First-principles data

- α-cristobalite SiO2(101) with 4.9 F per nm², C atom (bonded to 3 H and C; C-C 1.53 Å; one of 3 alike) of intact adsorbed Hf(NEtMe)4, coverage 0.61 per nm²: PBEsol ΔSCF on r2SCAN+rVV10 geometries (remark: its lab check passed, but had no case like this) C 1s binding energy (referenced to the vacuum level of the adsorbate-free surface, calibrated to one measured line) 290.62 eV
- hydroxylated bixbyite Y2O3(111), with 3.1 bridging OH per nm², C atom (in C2H5S; bonded to 2 H, C and S) of reacted EtSH (split into C2H5S (on Y) and H (on O)), coverage 0.52 per nm²: HSE06 ΔSCF on r2SCAN+rVV10 geometries (remark: its lab check passed, but had no case like this; other products may be lower) C 1s binding energy (referenced to the vacuum level of the adsorbate-free surface, calibrated to one measured line) 289.33 eV
- uncovered (110) face of molybdenum, C atom (bonded to 3 H and C; one of 6 alike) of intact adsorbed Mo(NtBu)2(NMe2)2, at a coverage of 0.65/nm²: r2SCAN ΔSCF on r2SCAN+rVV10 geometries (remark: its lab check passed, but had no case like this; at best metastable, as a reacted form is lower) C 1s binding energy (referenced to the Fermi level, calibrated to one measured line) 284.68 eV
- hydroxylated monoclinic HfO<sub>2</sub>(-111) surface (2.3 terminal OH/nm², 2.3 bridging OH/nm²), C atom (in C7H12NOZr; bonded to H, 2 C and Zr; one of 5 alike) of the adsorbed product of the step O-Zr(C5H5)(NMe2)2* + H2O → O-Zr(C5H5)(NMe2)(OH)* + HNMe2 (earlier: ZrCp(NMe2)3 binds at O-H and loses NMe2 as HNMe2), at a coverage of 0.76/nm²: r2SCAN ΔSCF on r2SCAN+rVV10 geometries (remark: its lab check passed, but had no case like this; the product may have lower forms) C 1s binding energy (referenced to the vacuum level of the adsorbate-free surface, calibrated to one measured line) 289.88 eV
- (2×1)-reconstructed Si(100) surface with each dimer atom capped by one H, C atom (in C7H9Mn; bonded to 2 H and 2 C) of the adsorbed product of the step Si-H* + Mn(EtCp)2 → Si-Mn(EtCp)* + EtCpH, at a coverage of 0.85/nm²: PBEsol ΔSCF on r2SCAN+rVV10 geometries (remark: its lab check passed, but had no case like this; the product may have lower forms) C 1s binding energy (referenced to the vacuum level of the adsorbate-free surface, calibrated to one measured line) 290.02 eV
- diamond(111) with a full monolayer of H, one on each top C, C atom (in C2H5Zn; bonded to 3 H and C) of the adsorbed product of the step C-H* + ZnEt2 → C-ZnEt* + C2H6, at a coverage of 1.14/nm²: HSE06 ΔSCF on r2SCAN+rVV10 geometries (remark: its lab check passed, but had no case like this; the product may have lower forms) C 1s binding energy (referenced to the vacuum level of the adsorbate-free surface, calibrated to one measured line) 289.07 eV, C 1s CLS relative to the substrate component 0.84 eV
- uncovered (110) face of tantalum, C atom (bonded to H and 2 C, and to 2 Ta of the surface; C-C 1.50 Å, C-surface Ta 2.37 to 2.45 Å) of intact adsorbed pyridine, at a coverage of 0.81/nm²: RPBE ΔSCF on r2SCAN+rVV10 geometries (remark: its lab check passed, but had no case like this) C 1s binding energy (referenced to the Fermi level, calibrated to one measured line) 284.21 eV
- clean β-Si<sub>3</sub>N<sub>4</sub>(10-10) slab, C atom (bonded to 2 C and N) of intact adsorbed aniline, at a coverage of 0.76/nm²: PBEsol ΔSCF on r2SCAN+rVV10 geometries (remark: its lab check passed, but had no case like this; at best metastable, as a reacted form is lower; a bond of the surface opens; less sure, as electrons probably drifted into a level that the hole pulls down) C 1s binding energy (referenced to the vacuum level of the adsorbate-free surface, calibrated to one measured line) 292.91 eV
- bare Ru(0001), C atom (in C7H9Ru; bonded to 3 C and Ru) of the adsorbed product of the step Ru(EtCp)2 → Ru(EtCp)* + EtCp*, coverage 0.99 per nm²: r2SCAN ΔSCF on r2SCAN+rVV10 geometries (remark: its lab check passed, but had no case like this; the product may have lower forms) C 1s binding energy (referenced to the Fermi level, calibrated to one measured line) 284.57 eV
- H/Si<sub>0.5</sub>Ge<sub>0.5</sub>(100)-(2×1) with two H per dimer, one on each atom, C atom (in C6H18N3Ti; bonded to 3 H and N; one of 6 alike) of the adsorbed product of the step Si-H* + Ti(NMe2)4 → Si-Ti(NMe2)3* + HNMe2, at a coverage of 0.82/nm²: HSE06 ΔSCF on r2SCAN+rVV10 geometries (remark: its lab check passed, but had no case like this; one random arrangement of the alloy; the product may have lower forms) C 1s binding energy (referenced to the vacuum level of the adsorbate-free surface, calibrated to one measured line) 290.29 eV
- uncovered (0001) face of cobalt, C atom (bonded to 3 H and C) of intact adsorbed BuNH2, at a coverage of 1.19/nm²: r2SCAN ΔSCF on r2SCAN+rVV10 geometries (remark: its lab check passed, but had no case like this; the hole is probably overscreened in this small cell) C 1s binding energy (referenced to the Fermi level, calibrated to one measured line) 284.76 eV
- amorphous Al<sub>2</sub>O<sub>3</sub> surface at a coverage of 7.2 OH per nm², C atom (bonded to 3 C and Hf; one of 2 alike) of intact adsorbed Hf(MeCp)2Me(OMe), at a coverage of 0.45/nm²: HSE06 ΔSCF on r2SCAN+rVV10 geometries (remark: its lab check passed, but had no case like this; one small patch, and a learned potential made the glass; the surface is metastable, as it has a lower form; a bond of the surface opens) C 1s binding energy (referenced to the vacuum level of the adsorbate-free surface, calibrated to one measured line) 289.67 eV
- uncovered (111) face of iridium, C atom (bonded to 3 H and N; C-N 1.44 Å) of intact adsorbed Al(NMe2)3, at a coverage of 0.98/nm²: PBEsol ΔSCF on r2SCAN+rVV10 geometries (remark: its lab check passed, but had no case like this) C 1s binding energy (referenced to the Fermi level, calibrated to one measured line) 284.65 eV
- hydroxylated wurtzite ZnO(0001), with 5.6 bridging OH per nm², C atom (bonded to 3 H and N; C-N 1.47 Å; one of 2 alike) of intact adsorbed HfCp(NMe2)3, coverage 0.92 per nm²: HSE06 ΔSCF on r2SCAN+rVV10 geometries (remark: its lab check passed, but had no case like this; the slab has an unscreened polarization field; partly dissociated, with a bond stretched by over 18%; the slab's own field lowers the top's lines by roughly 0.2 eV against the substrate's; a bond of the surface opens) C 1s binding energy (referenced to the vacuum level of the adsorbate-free surface, calibrated to one measured line) 288.19 eV
- AlN(0001) with 3/4 ML of F (1 ML = one per top-layer Al atom), C atom (bonded to H, N and C; C-N 1.35 Å, C-C 1.38 Å) of intact adsorbed pyridine, at a coverage of 1.00/nm²: PBEsol ΔSCF on r2SCAN+rVV10 geometries (remark: its lab check passed, but had no case like this; the slab has an unscreened polarization field; the slab's own field lowers the top's lines by roughly 0.55 eV against the substrate's; a bond of the surface opens) C 1s binding energy (referenced to the vacuum level of the adsorbate-free surface, calibrated to one measured line) 291.51 eV
- uncovered (111) face of copper, C atom (bonded to 3 H and C; one of 4 alike) of intact adsorbed (di-sec-butylamino)silane, at a coverage of 1.14/nm²: PBEsol ΔSCF on r2SCAN+rVV10 geometries (remark: its lab check passed, but had no case like this; the hole is probably overscreened in this small cell) C 1s binding energy (referenced to the Fermi level, calibrated to one measured line) 284.99 eV